DFT results

hybrid DFT (HSE06) gives Ti on Hf's site next to interstitial H in HfO2 in Pca21 a M_tot (q = +2) of 1 μ_B, a M_tot (q = +1) of 0 μ_B, a M_tot (q = 0) of 1 μ_B, a M_tot (q = -2) of 1 μ_B and a M_tot (q = -3) of 2 μ_B.
hybrid DFT (HSE06) gives As on Ga's site next to a vacancy of Ga in zinc-blende GaAs in F-43m (remark: As_Ga–v_Ga can rearrange into a lower defect) a M_tot (q = 0) of 1 μ_B, a M_tot (q = -1) of 0 μ_B and a M_tot (q = -2) of 1 μ_B.
hybrid DFT (HSE06) gives the Ga_Si-Mn_i associate in diamond cubic Si in Fd-3m a M_tot (q = +1) of 5 μ_B and a M_tot (q = 0) of 4 μ_B.
hybrid DFT (HSE06) predicts that the Al_Zr-Ta_Zr associate in monoclinic O2Zr in P2_1/c (remark: the host may rearrange around Al_Zr–Ta_Zr(+2)) has a M_tot (q = +2) of 2 μ_B.
hybrid DFT (HSE06) predicts that the La_Hf-Ti_Hf associate in ordered Hf0.5Zr0.5O2 in Pc (compositionally ordered alloy) (remark: the host may rearrange around La_Hf–Ti_Hf(+2)) has a M_tot (q = +2) of 3 μ_B.
hybrid DFT (HSE06) predicts that Li on Zn's site next to a vacancy of Ga in InGaZnO4 in P2/m (an ordered alloy) (remark: the host may rearrange around Li_Zn–v_Ga(+2); Li_Zn–v_Ga can rearrange into a lower defect; another spin is within 0.1 eV) has a M_tot (q = +2) of 0 μ_B.
hybrid DFT (HSE06) predicts that the Si_Al-Zr_Al associate in 2H-AlN (remark: the host may rearrange around Si_Al–Zr_Al(-1)) has a M_tot (q = -1) of 1 μ_B.
hybrid DFT (HSE06) gives the V_Si defect in zircon-type HfO4Si (remark: v_Si(0) can rearrange into a lower defect; v_Si can rearrange into a lower defect) a M_tot (q = 0) of 2 μ_B.
hybrid DFT (HSE06) gives the B_C-Ge_C associate in C in Fd-3m a M_tot (q = +1) of 0 μ_B, a M_tot (q = 0) of 1 μ_B and a M_tot (q = -1) of 0 μ_B.
hybrid DFT (HSE06) gives Zr on Si's site next to interstitial H in alpha-quartz SiO2 in P3221 a M_tot (q = +1) of 0 μ_B and a M_tot (q = -1) of 0 μ_B.
hybrid DFT (HSE06) gives Hf on Al's site next to Y on Al's site in α-Al2O3 in R-3c (remark: some electrons of Hf_Al–Y_Al(-2) may be the host's own) a M_tot (q = -2) of 1 μ_B.
hybrid DFT (HSE06) gives the N_Ge-V_Ge associate in diamond-cubic Ge in Fd-3m (remark: another spin is within 0.1 eV) a M_tot (q = -1) of 0 μ_B.